First-principles data

RuAu (P-3m1) by DFT (PBEsol) → mean ρ0 × λ over crystal directions 7.590 10⁻¹⁶ Ω m², basal-plane ρλ 5.875 10⁻¹⁶ Ω m², c-axis resistivity scaling figure of merit (ρ0λ) 18.23 10⁻¹⁶ Ω m², isotropic Poisson ratio (VRH) 0.363, speed of sound (longitudinal, polycrystalline) 4.385 km s⁻¹, polycrystalline transverse sound velocity 2.031 km s⁻¹
RhPt5 (C2/m), +2.4% uniaxial strain along [100] by hybrid DFT (HSE06) → calculated electronic band gap 0.00 eV
Cd2Ga2O5 (No. 160) by HSE12 → calculated direct band gap 1.944 eV
TaW2MoP4 (No. 156) by PET-OMAD-S (machine-learned potential) → lowest optical phonon frequency at Γ (imaginary shown as negative) 94.56 cm-1
Cu2HgGeTe2SSe (No. 8), +1.2% strain applied along the [001] axis by DFT (r2SCAN) → density of states within about 0.2 eV of the Fermi energy 0.066 states/eV per atom, E_strain 0.740 meV per atom, uniaxial stress σ (positive in tension) 0.793 GPa
InSiS3 (No. 162) by rVV10 → atomic volume 22.5 A^3/atom
Ba4SiP (No. 123) by hybrid DFT (HSE06) → bulk modulus K 27 GPa
RuAl (No. 141) by r²SCAN+SOC → density of states within about 0.2 eV of the Fermi energy 0.846 states/eV per atom, average band velocity magnitude at EF 3.380 10⁵ m/s